Simulation summary

The etch step (*N)2(*NH)SiCl + HF(g) + NH3(g) → (*N)2SiClF + *NH2 + NH3(g) (HF breaking the Si-N back bond (to *NH), with NH3 as the proton's relay) on β-Si3N4(0001) slab covered with 6.0 Cl/nm² and 6.0 NH/nm² (1.50 nm² slab model) was studied in HSE06-D3(BJ)//r2SCAN+rVV10 (remark: not checked against measurements; other bonds change too; the path runs on past a lower adduct), where its overall reaction energy (isolated reactants to isolated products) equals 1.43 eV, its energy of the adsorbed products relative to the separated reactants equals 1.25 eV and its desorption energy of the gas-phase product equals 0.19 eV.

Within rev-vdW-DF2, the reaction Ru(C6H6)(chd)* + O* → Ru(cyclo[CH2CHCHCHCHCH])(C6H6)* + OH* on Ru(10-11) (chd: 1,3-cyclohexadiene) (remark: this method puts whole depositions too far uphill; an adsorbate's ring lies on the surface, and has nearly left its metal) is found to have an energy of reaction with all species adsorbed separately of -2.98 eV.

The reaction O-Al(iBu)2* + H2O → O-Al(iBu)(OH)* + isobutane (co-reactant's ligand exchange; following O-H* + Al(iBu)3 → O-Al(iBu)2* + isobutane; the grafted Al is bonded to one O and one OH of the surface) on α-cristobalite SiO2(101) surface with 4.9 single silanol groups/nm² (lateral cell size 1.63 nm²) was studied in rev-vdW-DF2//r2SCAN+rVV10 (remark: not checked against measurements), where its overall reaction energy ΔE (isolated reactants → isolated products) equals -1.05 eV, its reaction energy at the best site found, after byproduct desorption and relative to the separated reactants equals -1.80 eV, its ΔE (separated reactants → adsorbed products, before desorption) equals -1.36 eV and its gaseous product desorption energy equals 0.31 eV.

decomposition of adsorbed CH3OH to adsorbed CH3 and adsorbed OH on the Ir(100) surface was studied in optB88-vdW//rev-vdW-DF2 (remark: not checked against measurements), where its energy of reaction with all species adsorbed separately equals -0.61 eV.

Within RPBE//r2SCAN+rVV10, the etch step (*Si)SiCl3 + *Si-Cl → *Si-*Si + SiCl4(g), where the two that stay were already bonded before the step (SiCl4 leaving, with a neighbour's Cl; once the site has reacted with 2 Cl2; Ge in place of one of the site's Si neighbours) on Si(100)(2×1)-Cl, one Cl atop each dimer atom (A = 1.18 nm² per surface cell) (remark: not checked against measurements; includes the strain of a crowded layer; the atom is taken from another neighbour than the equation's) is found to have an energy change of the step to separated products, at the best site found of -3.79 eV.

Within rev-vdW-DF2, the reaction CH3C* → CH2C* + H* on Al-terminated NiAl(100) (remark: not checked against measurements) is found to have an energy of reaction with all species adsorbed separately of 0.03 eV.

Within rev-vdW-DF2, the reaction Ni(iPr-amd)2* + H* → Ni(iPr-amd)* + HiPr-amd* on Al-terminated Ni2Al3(10-11) (HiPr-amd: N,N'-diisopropylacetamidine, iPr-amd: N,N'-diisopropylacetamidinate) (remark: this method puts whole depositions too far uphill) is found to have an energy of reaction with all species adsorbed separately of -0.66 eV.

Within r2SCAN+rVV10//rev-vdW-DF2, the reaction hfac* → CF3CCHC(CF3)O* + O* on Al/Cu-terminated θ-CuAl2(101) (hfac: hexafluoroacetylacetonate) (remark: not checked against measurements; the surface itself rearranges) is found to have an energy of reaction with all species adsorbed separately of -1.34 eV.

The reaction SnCl2(g) → SnCl2* (addition to dangling bonds; the Sn atom bridges the two sites) at the two atoms of one dimer (bare Ge and bare Ge) on otherwise H-covered Ge(001) with a (2×1) reconstruction (lateral cell area of 2.56 nm²) was studied in HSE06-D3(BJ)//r2SCAN+rVV10 (remark: not checked against measurements), where its reaction energy from separated reactants to product equals -1.36 eV.

Within r2SCAN+rVV10//rev-vdW-DF2, the reaction Si3H8* + Cl* → SiH3SiH2SiH2* + HCl* on Ni/Si-terminated NiSi(111) precovered with 6.9 Cl per nm² (1.16 nm² cell) (remark: not checked against measurements; an adsorbed state may be short-lived; the layer rearranges into a higher form than its reference, and a lower one may exist) is found to have an energy of reaction with all species adsorbed separately of 0.35 eV.

Within PBE0-D3(BJ) on r2SCAN+rVV10 geometries, the reaction Mg-O + NH3 → Mg-NH2 + H-O of one molecule with one Mg-O bond in amorphous CaMgSi2O6 (lowest found in a search over such bonds) (remark: the same calculation in r2SCAN+rVV10 missed its lab check on reaction energies; a learned potential made the glass; the search is unsure in glasses with a metal; the attacked bond doesn't fully break) is found to have an E(product) − E(empty glass) − E(free molecule) of 0.17 eV.

The reaction Ge-S + HBr → Ge-Br + H-S of one molecule with one Ge-S bond in amorphous GeS2 (at one 2.27 Å bond picked as typical, with the attacked Ge bonded to 4 S, and the leaving S to 2 Ge at an angle of 82° to the bond) was studied in PBE0-D3(BJ) on r2SCAN+rVV10 geometries (remark: the same calculation in r2SCAN+rVV10 missed its lab check on reaction energies; a learned potential made the glass), where its E(product) − E(empty glass) − E(free molecule) equals -0.22 eV.

Within r2SCAN+rVV10//rev-vdW-DF2, CH3CH2I* → CH3CHI* + H* on Rh(111) with 2.5 Me-amd per nm² (1.57 nm² cell, Me-amd: N,N'-dimethylacetamidinate) (remark: not checked against measurements; the slab's lower magnetic state isn't used) is found to have an energy of reaction with all species adsorbed separately of 0.31 eV.

Within optB88-vdW//rev-vdW-DF2, the reaction Ti(N(CH3)2)2Cl2* + SiH3* → Ti(N(CH3)2)2Cl* + SiH3Cl* on Si/Ti-terminated C54-TiSi2(131) (axes a < b < c) (remark: this method puts whole depositions too far uphill) is found to have an energy of reaction with all species adsorbed separately of 0.13 eV.

Within rev-vdW-DF2, decomposition of adsorbed WO(C6H6) to adsorbed WO and adsorbed C6H6 on the W(110) surface (remark: this method puts whole depositions too far uphill; an adsorbate's ring lies on the surface, and has nearly left its metal) is found to have an energy of reaction with all species adsorbed separately of 0.54 eV.

The reaction GaCl2* → GaCl* + Cl* (decomposition of an adsorbed fragment; the group's Cl moves to a surface In atom that is three or more bonds from its site, and its Ga atom bonds to a surface N atom that is two bonds from its site) at two bonded surface atoms (In-H and N-GaCl2) on otherwise bare InN(10-10) (lateral cell area of 1.61 nm²) was studied in RPBE//r2SCAN+rVV10 (remark: not checked against measurements; the initial surface has a lower form; the surface rearranged as it relaxed), where its energy of the products relative to the reactants equals -0.46 eV.